First-principles data

With ωB97X-D3(BJ), we obtain for the TS of the ligand exchange AlF$_3$(g) + SiH(CH$_3$)$_3$(g) → AlHF$_2$(g) + SiF(CH$_3$)$_3$(g) (singlet path) a r_Si–F (forming bond) of 2.01 Å and a Mayer bond order (MBO) of the Si–F bond being formed of 0.40.